Calculated properties

4H-SiC (space group P63mc), interstitial Pt, 4H polytype, neutral, averaged over directions; r2SCAN + T-matrix and Boltzmann transport (remark: this method missed its lab check); kL (300 K, defect conc. 1e17 cm⁻³) 422 W/(m·K); phononic thermal conductivity at 300 K with 1 × 10¹⁸ defects per cubic centimeter 381 W/(m·K); lattice thermal conductivity at 300 K for a defect concentration of 1 × 10¹⁹ cm⁻³ 251 W/(m·K); κL at 300 K with 1 × 10²⁰ defects/cm³ 95.3 W/(m·K)
zinc indium gallium oxide (ZnInGaO4) (space group R3m, no. 160), substitutional manganese impurity at the gallium site, ordered structure, neutral charge state, 4 unpaired electrons, defect concentration 1×10²⁰ cm⁻³; PBEsol (partly with r2SCAN force constants) + T-matrix and Boltzmann transport (remark: the same calculation in r2SCAN missed its lab check; leaves out scattering by the defect's spin or reorientation; the real, disordered material conducts heat much less well); phonon thermal conductivity normal to the c-axis at 300 K 24.8 W/(m·K); κph(300 K) along c 16.5 W/(m·K)
β-Ga2O3 (space group C2/m), interstitial Si, charge +4, no free-carrier scattering, averaged over directions; HSE06 (partly with r2SCAN force constants) + T-matrix and Boltzmann transport (remark: the same calculation in r2SCAN missed its lab check on dopants that give free carriers; the defect's scattering is probably a little low; rough, as a distortion around the defect is nearly unstable); kL (300 K, defect conc. 1e17 cm⁻³) 16.2 W/(m·K); phononic thermal conductivity at 300 K with 1 × 10¹⁸ defects per cubic centimeter 15.8 W/(m·K); lattice thermal conductivity at 300 K for a defect concentration of 1 × 10¹⁹ cm⁻³ 13.9 W/(m·K); κL at 300 K with 1 × 10²⁰ defects/cm³ 8.31 W/(m·K); κL at 300 K with 1 × 10²¹ defects/cm³ 3.43 W/(m·K)
cubic diamond (C), substitutional gadolinium dopant, charge state q = 0, spin S = 1/2, defect density 1×10²⁰ cm⁻³; r2SCAN + T-matrix and Boltzmann transport (remark: this method missed its lab check; leaves out scattering by the defect's spin or reorientation; the force constants are rough; its structure depends on the supercell's size); phonon thermal conductivity at 300 K with mean free paths limited to 20 nm by boundary scattering 57.4 W/(m·K); phonon thermal conductivity at 300 K with mean free paths limited to 100 nm by boundary scattering 139 W/(m·K); phonon thermal conductivity at 300 K with mean free paths limited to 1000 nm by boundary scattering 229 W/(m·K)